Calculated properties

| Compound | Case | Theory | Remark | Dissociation energy at 0 K [eV] |
|---|---|---|---|---|
| gas-phase dissociation nPrNH2 → nPr + NH2 | parent molecule: propylamine | r2SCAN-D4//ωB97X-D3(BJ) | not checked against measurements | 3.25 |
| cleavage of the CHF–Cl bond in gas-phase CHFCl | - | PBE0-D3(BJ)//ωB97X-D3(BJ) | not checked against measurements | 3.80 |
| the gas-phase dissociation SiMe2Br → SiMeBr + CH3 | - | r2SCAN-D4//ωB97X-D3(BJ) | not checked against measurements | 2.50 |
| cleavage of the Te(SiH3)–Cl bond in gas-phase Te(SiH3)Cl | - | r2SCAN-D4//ωB97X-D3(BJ) | not checked against measurements | 2.50 |